LaOSn, (100) slab, film thickness ~10 Å, plane indexed on the ordered lattice, Lu replacing the outermost La atoms by PBEsol -> electronic DOS in a window of about ±0.2 eV centered on the Fermi energy 0.225 states/eV per atom
InIr4Y5 in P4/mmm, tetragonal by HSE06 (remark: doubtful) -> electronic DOS in a window of about ±0.2 eV centered on the Fermi energy 0.299 states/eV per atom